DFT results

low-cristobalite SiO2(101) carrying 4.9 single (Q³) SiOH groups per 100 Å², reaction O-H* + SnCl4 → O-SnCl3* + HCl (first ligand exchange), computational cell spanning 1.63 nm^2 | transition-state theory on rev-vdW-DF2//r2SCAN+rVV10 (remark: r2SCAN+rVV10 missed its lab check on barriers; the products lie above the transition state) | log10 of the reaction rate per free site (s⁻¹) from the gas phase at 1 Torr and 100 °C -4.1 | log10 of the reaction rate per free site (s⁻¹) from the gas phase at 1 Torr and 200 °C -3.2 | log10 of the reaction rate per free site (s⁻¹) from the gas phase at 1 Torr and 300 °C -2.6 | log10 of the reaction rate per free site (s⁻¹) from the gas phase at 1 Torr and 400 °C -2.1 | decadic logarithm of the unimolecular rate constant (s⁻¹) for reaction of the adsorbed complex at 100 °C 1.2 | decadic logarithm of the unimolecular rate constant (s⁻¹) for reaction of the adsorbed complex at 200 °C 3.5